| formula | system | method | remark | isotropic ²⁹Si hyperfine coupling a [MHz] | axial ²⁹Si hyperfine coupling b (A∥ = a + 2b) [MHz] |
|---|---|---|---|---|---|
| 4H-SiC | Ge_Si-Al_Si pair, 4H polytype, charge 0, spin 1/2, on the hexagonal site of Si and the hexagonal site of Si, about C1 symmetry, nucleus: Si with 4 C at 1.87 to 1.90 Å, 1.87 Å from the atom with the most spin | hybrid DFT (HSE06) | probably depends on the cell's size; rough, as it's sensitive to the k-mesh; the isotropic part lacks core polarization | 20.2 | -2.99 |
| diamond cubic Si | Co_i-In_Si pair, charge 0, spin 1, about C3v symmetry, nucleus: Si with 4 Si at 2.34 to 2.37 Å, 4.53 Å from the atom with the most spin, mean of 6 alike | PBEsol on HSE06 geometries | the isotropic part lacks core polarization | -4.89 | -1.08 |